Computed values

When a Rh_i center in corundum (Al2O3) (charge +2, spin 1/2, about Ci symmetry, nucleus: O with 4 Al at 1.85 to 1.98 Å, 4.67 Å from the atom with the most spin, mean of 2 alike) is calculated with r2SCAN on HSE06 geometries, the electric quadrupole interaction constant eQV_zz/h of O-17 is 2.17 MHz and the site spin magnetisation (Voronoi-cell integration) is 0.005 electrons.
We ran PBEsol on HSE06 geometries on the W_Hf-Sc_Hf associate in monoclinic HfO2 (charge +2, spin 1/2, about C1 symmetry, nucleus: O with 3 Hf at 2.04 to 2.18 Å, 2.74 Å from the atom with the most spin) (remark: the sign means little, as η is near 1) and found that its electric quadrupole interaction constant eQV_zz/h of O-17 is -1.37 MHz.